Simulation summary

At the r2SCAN+rVV10 level, Si-O-N glass (N/(N+O) = 0.3) (remark: a learned potential made the glass) shows a mass density ρm of 2.453 g cm⁻³, an elastic modulus of 110 GPa, a ⟨CN_cation⟩ of 3.98, a bond length (mean) of 1.663 angstrom and a formation energy per atom of -2.28 eV atom⁻¹.
At the r2SCAN+rVV10 level, titanium germanium hafnium oxide glass (Ti₀.₇₃Ge₀.₂₁Hf₀.₀₆O₂) (remark: a learned potential made the glass) shows a mass density ρm of 4.365 g cm⁻³, an elastic modulus of 111 GPa, a ⟨CN_cation⟩ of 5.37, a bond length (mean) of 1.922 angstrom and a formation energy per atom of -2.97 eV atom⁻¹.
At the r2SCAN with HSE06's shift level, AlWOx glass (Al:W = 67:33) (remark: a learned potential made the glass) shows a calculated band gap energy by the Tauc method of 4.36 eV and a RI at 633 nm of 1.788.
At the r2SCAN level, tin hafnium oxide glass (Sn₀.₇₅Hf₀.₂₅O₂) (remark: a learned potential made the glass) shows a low-frequency dielectric constant of 14.7.